Crystal, Space group, Case, Functional, Surface energy [J/m2], experimental value
(110)-oriented MgO surface, "Fm-3m, No. 225", 4.5 Å slab, PBE, 2.27, "MgO (Fm-3m): mean surface energy 1 J/m² (298 K, in vacuum or inert gas)"
(100)-oriented ordered RuGe0.5Si0.5 surface, "P21, No. 4", 4.8 Å slab, MACE-MPA-0 (machine-learned potential), 1.64, -